Simulation summary

alpha-B [R-3m], under uniaxial strain of -3% in the [1-100] direction; DFT (PBEsol); cell length a 4.781 Å; length of lattice vector c 12.53 Å; ρ$_{calc}$ 2.555 g/cm^3; mean nearest-neighbor separation 1.711 Å; shortest B nearest-neighbour distance 1.663 Å; longest center-to-vertex distance in the B coordination polyhedron 2.042 Å; vs measured: unstrained B (amorphous): density = 2.37 g/cm³ (brown powder); unstrained B (α-rhombohedral, R-3m): a = 4.908, c = 12.567 Å (hexagonal cell)
PdNi$_9$Al$_2$ [P4/mmm], under biaxial strain of -3% in the (001) plane; DFT (PBE); cell length a 3.492 Å; length of lattice vector c 11.11 Å; ρ$_{calc}$ 8.440 g/cm^3; mean nearest-neighbor separation 2.469 Å; shortest Al nearest-neighbour distance 2.469 Å; longest center-to-vertex distance in the Al coordination polyhedron 2.524 Å
KNaI2 [R-3m], +1.5% biaxial strain in the (0001) plane; DFT (PBEsol); cell length a 4.784 Å; length of lattice vector c 23.04 Å; ρ$_{calc}$ 3.446 g/cm^3; mean nearest-neighbor separation 3.314 Å; shortest Na nearest-neighbour distance 3.261 Å; longest center-to-vertex distance in the Na coordination polyhedron 3.261 Å
ZrSiC$_2$ [Cm], under uniaxial strain of -3% in the [001] direction; DFT (PBE); cell length a 27.33 Å; unit cell dimension b 3.272 Å; length of lattice vector c 5.395 Å; ρ$_{calc}$ 4.933 g/cm^3; mean nearest-neighbor separation 1.983 Å; shortest Si nearest-neighbour distance 1.798 Å